Simulation summary

compound	space group	method	result
Pb2BiIrO8	Cmmm	r2SCAN meta-GGA	sizes of spin moments (with spin-orbit coupling, Ir) 0.49 μB
PaCoP	P-3m1	r2SCAN meta-GGA	plasma frequency 1.94 eV; rms Fermi velocity 1.92 ×10⁵ m/s; resistivity times mean free path 27.3 ×10⁻¹⁶ Ω m²; lowest plasma frequency 1.77 eV; highest plasma frequency 2.24 eV; resistivity times mean free path along best axis 19.2 ×10⁻¹⁶ Ω m²